Computed values

- strontium and tantalum co-doped tetragonal-phase ZrO₂ (P42/nmc), at 6.25% and 12.5% of cation sites, respectively, zero stress, one Zr₂₆Ta₄Sr₂O₆₄ special quasirandom structure (SQS): r2SCAN+rVV10 (remark: the tetragonal cell is distorted, and is tetragonal only on average; the atoms moved further after the cell was relaxed, which leaves some stress) average Born effective charge of Ta 6.30 e, average Born effective charge of Zr 5.41 e, average Born effective charge of Sr 2.59 e, average Born effective charge of O -2.67 e